When TiVSn2S8 (space group P2/m) is calculated with DFT (r2SCAN), the net moment is 0.09 μB per atom.
When Au₇Ag₂In₂ (space group C2/m) is calculated with hybrid DFT (HSE06), the density of states within about 0.4 eV of the Fermi level is 0.268 states/eV per atom.
We ran hybrid DFT (HSE06) on Al₃GaTe₁₀ (space group Cm) and found that its calculated band gap is 1.38 eV.
We ran DFT (PBEsol) on the (0001) surface of Ca₄Au₂Ge (space group R3̄m) (t_film = 16.5 Å) (remark: doubtful) and found that its density of states within about 0.2 eV of the Fermi level is 0.391 states/eV per atom.